First-principles data

Q: What does r2SCAN give for LaPdSb (lanthanum palladium antimonide) [F-43m]?
A: The crystallographic density D_x is 7.65 g/cc, the energy relative to competing phases is 23 meV per atom and the cohesion energy is 4.77 eV atom⁻¹.

Task: estimate the r2SCAN result for Fe3Co [P4/mmm].
Answer: crystallographic density D_x 8.21 g/cc, energy relative to competing phases 5 meV per atom, cohesion energy 4.81 eV atom⁻¹ and N(E_F) 0.31 per eV per atom

Q: What does r2SCAN give for Mn2TaGa [P4/mmm]?
A: The crystallographic density D_x is 10.43 g/cc, the energy relative to competing phases is 98 meV per atom, the cohesion energy is 4.43 eV atom⁻¹ and the N(E_F) is 0.47 per eV per atom.

Q: What does r²SCAN+U give for Sr3NiO5 (strontium nickel oxide) [C2/m]?
A: The crystallographic density D_x is 5.22 g/cc, the energy relative to competing phases is 18 meV per atom and the N(E_F) is 0.18 per eV per atom.